DFT results

rhombohedral RhTe$_6$Cl$_3$ (R$\bar{3}$c), neutral vacant Te site, 40-atom supercell, elemental reference states | rVV10 | formation energy 1.23 eV
L12 TiPd3 (Pm-3m), Na substituting for Ti, 11.1% Na | DFT-r2SCAN | lattice constant a 3.901 Å | mean distance from the doped site to its 12 nearest neighbours 2.824 Å | change in volume per atom 0.615 %
tetragonal MgTl$_2$SiTe$_4$ (I$\bar{4}$2m) | DFT (LDA) (remark: doubtful: the gap is so narrow that the bands may be inverted) | hole mass (harmonic mean over directions) 0.320 m_e
orthorhombic zinc tantalate (ZnTa$_2$O$_6$) (Imm2), (100) face, 8.4 Å thick layer | DFT-HSE06 | calculated band gap 4.81 eV [observed: bulk ZnTa2O6 (Pbcn): band gap = 4.36 eV]